Calculated properties

Compound & Symmetry & Case & Functional & Remark & Result \\
\hline
bimolecular gas-phase exchange InHF$_2$ + BH$_3$ → InH$_2$F + BH$_2$F & - & - & ωB97X-D3(BJ) & - & length of the newly formed In–H bond in the first product 1.70 Å; In-H Mayer BO (bond formed, product 1) 0.95; q_In (Hirshfeld, product 1) 0.63 e; distance between the newly bonded B and F atoms in the second product 1.32 Å; Mayer bond order of the second product's new boron–fluorine bond 1.21; B Hirshfeld charge (product 2) 0.26 e \\
(101) face of α-cristobalite (SiO$_2$) bearing 4.9 single silanols (≡Si–OH) per square nanometre & - & reaction Y-O-H* + AlMe3 → Y-O-AlMe2* + CH4 (next cycle's ligand exchange; following O-H* + YCp3 → O-Y(C5H5)2* + CpH and then O-Y(C5H5)2* + H2O → O-Y(C5H5)(OH)* + CpH and then O-Y(C5H5)(OH)* + H2O → O-Y(OH)2* + CpH; the grafted Y is bonded to three O and one OH of the surface), lateral cell size 1.63 nm² & rev-vdW-DF2//r2SCAN+rVV10 & not checked against measurements; a surface group had already gained or lost an atom, unlike in the equation; the starting fragment isn't quite the equation's & adsorption energy E$_{ads}$ of the reactant (negative = exothermic) -1.83 eV; reaction energy from separated reactants to separated products -2.32 eV; ΔE (separated reactants → adsorbed products, before desorption) -2.39 eV; desorption energy of the gas-phase product 0.07 eV \\
tetragonal SnO & - & Y-on-Sn substitution complexed with a K-on-Sn substitution, charge 0, atom: K with 4 O at 2.61 to 2.66 Å, part of the defect & PBEsol ΔSCF on r2SCAN geometries & such values missed their lab check, which had only other elements & ΔE$_B$(K 2p) relative to K_Sn (q = -1) 0.21 eV \\
bare Nb(110) & - & ordered monolayer of the carboxylic acid C5H10O2 (R-COOH → RCOO* + ½ H2, R = butyl), 3.72 molecules per nm², 2 per cell & optB88-vdW on rev-vdW-DF2 geometries & not checked against measurements; noisy by about 0.05 eV & work function of the bare surface 4.70 eV \\
AlN & - & Ca-on-Al substitution complexed with a C-on-N substitution, charge 0, atom: Al with 3 N at 1.86 to 1.88 Å and 1 C at 1.94 Å, 1.9 Å from the defect & r2SCAN ΔSCF & such values missed their lab check, which had only other elements & E$_B$(Al 2p) − E$_B$(Al 2p, perfect crystal) -0.27 eV; initial-state component of the aluminum 2p XPS chemical shift, referenced to the defect-free host -0.09 eV; final-state term of the Al 2p CLS (referenced to the defect-free bulk) -0.18 eV \\
reconstructed adsorbate-free β-Ga$_2$O$_3$(010) & - & recoil ejection of Ga from the surface, PKA: Ga, 4 Ga-O bonds to the surface, depth 0.29 Å below the highest atom, polar angle 25° from the outward normal, random unblocked azimuth, 1.37 nm² cell, 0 K & PBEsol on r2SCAN geometries & not checked against measurements & neutral Ga removal energy at frozen geometry 11.76 eV \\
borosilicate glass with four B to 15 Si (modelled as Si30B8O72) & - & reaction B-O + HCl → B-Cl + H-O of one molecule with one B-O bond, at one 1.37 Å bond picked as typical, with the attacked B bonded to 3 O, and the leaving O to 1 B and 1 Si at an angle of 131° to the bond, with the molecule beside it, before it reacts & r2SCAN+rVV10 & the glass is a bond-switching model & B(attacked)–O(leaving) distance 1.39 Å; B···Cl separation of the attacked centre and the guest molecule's Cl 3.67 Å; distance d(Cl–H) between the molecule's Cl and the H being transferred 1.31 Å; interatomic distance between the departing O and the migrating H 1.71 Å \\
amorphous ternary oxide containing gallium and zinc in a mole ratio of 1 to 5 & - & O atom (bonded to 4 Zn; to 5 Zn without the defect; 3.02 Å from the defect) at an O vacancy with one H 2.6 Å away (charge -1; as H on metal; the missing O was bonded to 1 Ga and 2 Zn; the metals nearest to the vacant site are Zn at 1.4 Å, Zn at 1.5 Å, Zn at 1.8 Å, Ga at 2.5 Å and Zn at 2.9 Å) & r2SCAN meta-GGA & not checked against measurements; a learned potential made the glass; it may ionize in a larger cell; metals trap two of the electrons, and in HSE06 such forms are almost never as stable as charge +1; without the cell's charged background, about 0.2 eV higher per unit of positive charge; with the core hole its sign may differ & O 1s binding energy shift in the initial-state approximation, relative to the O mean in the pristine film -0.53 eV; defect-induced initial-state shift in the O 1s binding energy of the same atom -0.04 eV \\
ZrSiO$_4$ & I4$_1$/amd, no. 141 & Y-on-Zr substitution complexed with a La-on-Zr substitution, most stable configuration of each charge state & HSE06 hybrid DFT & the supercell may bias an open shell's anisotropy; it may have changed its form; not checked against measurements & strain-induced shift in formation energy under +2% in-plane biaxial strain on (001), q = -1, E$_F$ = E$_{VBM}$ -826 meV \\
polar Pca2₁ HfO$_2$ containing Gd on 6.25% of cation sites together with compensating O-site vacancies on 1.56% of O sites & - & film orientation (001), biaxial strain -1%, one Hf$_{30}$Gd$_2$O$_{63}$ SQS, switching path: uniform, via Pbcm, oxygen through the cation planes & DFT (PBEsol) & the same calculation in r2SCAN+rVV10 missed its lab check; real films switch at far lower fields & forward-switching intrinsic E$_c$, from the steepest gradient of the energy–polarization path 19.5 MV/cm; homogeneous-switching coercive field from the path's steepest slope, backward 18.9 MV/cm \\
clean (110) surface of molybdenum & - & one impact of a neutral 25 eV He atom, incident perpendicular to a 0 K slab, targeted 0.1 Å from the uppermost Mo atom, undeflected path passing 0.10 Å from a top Mo atom and 1.47 Å from one 2.1 Å below the top & r2SCAN molecular dynamics & not checked against measurements; one trajectory, not a mean & number of substrate bonds left broken 0.00 \\
H at an interstitial site in amorphous In-W-Zn oxide (In:W:Zn = 3:1:2 at. ratio) & - & 155-atom supercell, sample 6 & HSE06 (relaxed in HSE06) & a learned potential made the glass; the activation energy is too high, to judge by measurements on In-Ga-Zn oxides & effective long-range hopping barrier with the deepest site as energy zero, charge +1 1.24 eV \\